Calculated properties

Within r²SCAN, NaSr2InI2Br4 (P1) (at 1 GPa) is found to have a static dielectric constant of 8.4. Within r²SCAN, trigonal Rb2NaRhH6 (P-3m1, no. 164) is found to have a static dielectric constant of 5.9.